Calculated properties

Formula & Space group & System & Method & Largest host-atom relaxation distance [Å] \\
\hline
4H-SiC & - & neutral interstitial fluorine atom, 32-atom host supercell & PBEsol & 0.084 \\
TaWS2Se2 & P-6m2, No. 187 & neutral interstitial lithium atom, 24-atom host supercell & PBE+D3(BJ) & 0.082 \\
Si13C3 & Pm & neutral Cu interstitial, 32-atom cell & PBE & 0.591 \\
epsilon-ZrH2 & I4/mmm & neutral B interstitial, 24-atom cell & r2SCAN & 0.111 \\
ordered Hf0.75Zr0.25O2 & Pmm2, No. 25 & neutral oxygen-site vacancy (site 6 of 6), 24-atom host supercell & PBE & 0.138 \\
MoTiTe4 & P-6m2, No. 187 & neutral interstitial oxygen atom, 24-atom host supercell & rev-vdW-DF2 & 0.165 \\
TaC & P63/mmc, No. 194 & neutral native tantalum interstitial, 32-atom host supercell & PBE & 0.176 \\
ordered Ge0.75Si0.25 & P63mc, No. 186 & neutral native germanium interstitial, 32-atom host supercell & PBE & 0.175 \\